Calculated properties

Task: estimate the r²SCAN on HSE06 geometries result for Y on Al's site next to a vacancy of N in wurtzite AlN (space group P63mc) (charge +2, spin 1/2, about Cs symmetry, nucleus: N with 4 Al at 1.85 to 1.94 Å, 1.85 Å from the atom with the most spin, mean of 2 alike).
Answer: CQ(¹⁴N) 0.72 MHz and local spin population from Voronoi analysis 0.018 electrons